LAK on r2SCAN geometries gives a Ga atom (bonded to 4 O; 3.76 Å from the defect) at interstitial H (charge -1; as a hydroxyl; nearest metals Ga at 2.4 Å, Ga at 2.5 Å, Ga at 2.6 Å, Ga at 3.1 Å and Ga at 3.2 Å) in amorphous Ga-Zn-O with Ga:Zn = 5:1 (remark: such values missed their lab check; a learned potential made the glass; metals trap two of the electrons; includes a lasting rearrangement of the glass) a C_Q(⁷¹Ga) of -17.4 MHz.
HSE06 on r2SCAN geometries predicts that a Ga atom (bonded to 4 O; 2.69 Å from the defect) at interstitial H (charge -1; as a hydroxyl; nearest metals Ga at 2.4 Å, Ga at 2.4 Å, Ga at 2.7 Å, Zn at 2.8 Å and Ga at 3.1 Å) in amorphous Ga-Zn-O with Ga:Zn = 2:1 (remark: such values missed their lab check; a learned potential made the glass; metals trap two of the electrons; includes a lasting rearrangement of the glass) has a C_Q(⁷¹Ga) of 9.7 MHz.
LAK on r2SCAN geometries gives a Ga atom (with a share of the trapped electrons; neighbours O at 1.89, 1.91 and 1.94 Å; nearest metal Ga at 2.47 Å; 2.8 Å from the defect) at interstitial H (charge -1; as a hydroxyl; nearest metals Ga at 2.6 Å, In at 2.7 Å, Ga at 2.8 Å, Ga at 3.1 Å and Ga at 3.2 Å) in amorphous In-Ga oxide (In:Ga = 1:5) (remark: such values missed their lab check; a learned potential made the glass; metals trap two of the electrons, and in HSE06 such forms are almost never as stable as charge +1; includes a lasting rearrangement of the glass) a C_Q(⁷¹Ga) of 18.8 MHz and a quadrupole asymmetry parameter η of 0.86.
LAK on r2SCAN geometries gives a Ga atom (bonded to 5 O; 1.62 Å from the defect) at an O vacancy (charge +2; the missing O was bonded to 3 Ga; nearest metals Ga at 1.6 Å, Ga at 2.1 Å, Ga at 2.2 Å, Ga at 3.1 Å and Ga at 3.3 Å) in Ga2O3 in the amorphous phase (remark: such values missed their lab check; a learned potential made the glass; includes a lasting rearrangement of the glass) a C_Q(⁷¹Ga) of 19.9 MHz.